Simulation summary

Crystal; Symmetry; System; Theory; Remark; Result; experiment
rhombohedral ordered Sn0.25Si0.75; R3m, no. 160; tin-site arsenic, As doping level: 14.3%; LAK; -; "computed largest gap near E_F 0.787 eV; computed electronic gap between occupied and empty levels 0.000 eV"; -
monoclinic CuRb3O2; P2_1/c, no. 14; rubidium-site potassium (site 2 of 3), substituted fraction x = 1/12; PBEsol; -; "computed largest gap near E_F 1.508 eV; computed electronic gap between occupied and empty levels 1.508 eV"; -
tetragonal InTlTe2; -; neutral tellurium interstitial, cell size N_atoms = 32; r2SCAN; -; "computed largest gap near E_F 0.583 eV; computed electronic gap between occupied and empty levels 0.583 eV"; undoped InTlTe2 (I4/mcm): band gap 0.86 eV (indirect)
GeSi2N4; I-42d; In substituting for Si, 12.5% In; vdW-DF-cx; -; "computed largest gap near E_F 2.503 eV; computed electronic gap between occupied and empty levels 0.000 eV"; -
monoclinic VTa3O10; Pm, no. 6; oxygen-site fluorine (site 1 of 10), F doping level: 10%; PBE0; doubtful; computed largest gap near E_F 2.083 eV; -
tetragonal InSc2N3; I4/mmm, no. 139; neutral scandium vacancy defect, cell size N_atoms = 30; LDA; doubtful: the moment doesn't fit the electron count, so bands are partly filled on this k-mesh; "computed largest gap near E_F 0.902 eV; computed electronic gap between occupied and empty levels 0.000 eV"; -
hexagonal AlGaIn2O6; P-6m2, no. 187; -; PBE0@PBE; -; "computed largest gap near E_F 3.897 eV; computed electronic gap between occupied and empty levels 3.897 eV"; -
trigonal Ga2In2SSe3; P3m1, no. 156; -; rev-vdW-DF2; -; "computed largest gap near E_F 0.510 eV; computed electronic gap between occupied and empty levels 0.510 eV"; -